Simulation summary

BaV2O6 (C2/m, no. 12); CHGNet 0.3.0 (machine-learned potential); volume 19.0 Å³ per atom
CaIn2Sn2 (P-3m1); DFT-PBEsol; volume 28.8 Å³ per atom
TaNbV3 (Cm, no. 8), at 12 GPa; DFT-PBEsol; density of states within about 0.2 eV of the Fermi level 1.439 states/eV per atom
CaBi2O6 (P-31m, no. 162), +0.5% biaxial strain in the (0001) plane; DFT-PBEsol (remark: without LO-TO splitting); highest zone-center phonon frequency 557 cm⁻¹
ScZn2 (Fd-3m, no. 227); DFT-HSE06; computed band gap 0.00 eV
ZrS2 (Fd-3m, no. 227); DFT (LDA) (remark: doubtful: the gap is so narrow that the bands may be crossed or inverted); computed smallest direct gap 0.133 eV
Ga2AlPBi2 (I-4m2, no. 119); DFT-HSE06 (remark: doubtful: it includes the strain energy of another functional's geometry); formation energy -0.09 eV per atom
Ti4LiAg (P4/mmm, no. 123); DFT-PBEsol; resistivity at 300 K 37.9 μΩ cm
ZrMoS4 (Pm, no. 6), +1.5% biaxial strain in the (001) plane; GFN1-xTB (tight binding) (remark: doubtful: it relaxed to a cell whose proportions differ from the given one's by over 8%; without LO-TO splitting); highest zone-center phonon frequency 334 cm⁻¹
LuScSe2 (R3m, no. 160); DFT-HSE06; formation energy -1.77 eV per atom
InAl3As2Sb2 (Cm); PBEsol+SOC (remark: doubtful: it includes the strain energy of another functional's geometry); formation energy -0.19 eV per atom
Mg2SiS4 (Fd-3m, no. 227); DFT-r2SCAN (remark: without LO-TO splitting); highest zone-center phonon frequency 470 cm⁻¹
Ir2PdZn3 (P4/mmm, no. 123); PET-MAD-S 1.6 (machine-learned potential); highest zone-centre vibration of the computed cell 233.4 cm⁻¹
CdAlSiN3 (P21), -3% biaxial strain in the (100) plane; DFT (LDA); computed smallest direct gap 3.054 eV
Al4SnSiTe2 (I-4); DFT-r2SCAN (remark: without LO-TO splitting); highest zone-center phonon frequency 431 cm⁻¹
Al4Si (I4/m, no. 87); SCAN+rVV10; density of states within about 0.2 eV of the Fermi level 0.378 states/eV per atom